Formula, Space group, System, Functional, net magnetic moment μ [μ_B/atom]
CCrN₂Ti₂, P3m1, -, GGA-PBE, 0.33
lithium manganese(III) oxide, P1̄, (001) in-plane biaxial strain of -1.5%, GGA-PBE, 0.00
MnNiPdPt, Pmmm, -, LAK, 1.33
Co₃GeMg₂O₆, P3m1, -, GGA-PBE, 0.75